Computed values

| Formula | System | Theory | Remark | Specific resistance added to the clean boundary's [fΩ m²] | Specific resistance [fΩ m²] | Mean electron reflection probability [%] | Landauer conductance per area [×10¹⁵ S/m²] |
|---|---|---|---|---|---|---|---|
| Si at the Σ3 (110) twist grain boundary in bcc Mo | substituting for Mo, 2.37 solute atoms per nm² | PBEsol + Landauer transport | the same calculation in r2SCAN missed its lab check on pure metals' clean boundaries; may not be converged | 0.167 | 0.908 | 52.1 | 0.5736 |
| Co at the (10-12)[1-210] symmetric tilt boundary in hexagonal close-packed Ru | on Ru sites, solute coverage 1.46 atoms/nm² | LDA + Landauer transport | the same calculation in r2SCAN missed its lab check on pure metals' clean boundaries; what a magnetic solute adds depends strongly on the functional; the functionals differ on the solute's moment; may not be converged; its magnetic state is unsure | -0.016 | 0.523 | 47.7 | 0.9110 |
| titanium at a Σ5 coincidence-site-lattice symmetric tilt boundary in fcc Ir, (310) plane and [001] tilt axis | on Ir sites, solute coverage 4.28 atoms/nm² | r²SCAN + Landauer transport | this method missed its lab check on pure metals' clean boundaries; may not be converged | 0.182 | 0.971 | 66.5 | 0.6848 |
| S-doped Σ13 (510)[001] symmetric tilt GB in fcc Cu | on Cu sites, solute coverage 1.02 atoms/nm² | PBEsol + Landauer transport | the same calculation in r2SCAN missed its lab check on pure metals' clean boundaries; may not be converged | 0.119 | 0.230 | 20.7 | 0.8983 |
| ruthenium at a Σ5 coincidence-site-lattice symmetric tilt boundary in fcc Rh, (210) plane and [001] tilt axis | on Rh sites, solute coverage 3.1 atoms/nm² | LAK + Landauer transport | the same calculation in r2SCAN missed its lab check on pure metals' clean boundaries; may not be converged | 0.069 | 0.370 | 46.8 | 1.262 |
| substitutional Mo on the Al site at the Σ5(310)[001] symmetric tilt grain boundary of CsCl-type RuAl | 1.18 at/nm² of solute | PBEsol + Landauer transport | the same calculation in r2SCAN missed its lab check on pure metals' clean boundaries; the solute hardly binds there; the solute's site lies off the boundary plane; may not be converged | 0.040 | 2.29 | 75.0 | 0.3279 |
| Σ9 (221)[1-10] symmetric tilt grain boundary in CsCl-type NiAl doped with interstitial carbon | 1.35 at/nm² of solute | LAK + Landauer transport | the same calculation in r2SCAN missed its lab check on pure metals' clean boundaries; a lower structure may exist; may not be converged | 0 | 1.18 | 55.5 | 0.4711 |
| Ni substituting for Cu at the (101)[010] symmetric tilt grain boundary in θ-CuAl2 | 4.34 solute atoms per nm² | LAK + Landauer transport | the same calculation in r2SCAN missed its lab check on pure metals' clean boundaries; a lower structure of the clean boundary exists; may not be converged | 0.098 | 0.775 | 42.6 | 0.5495 |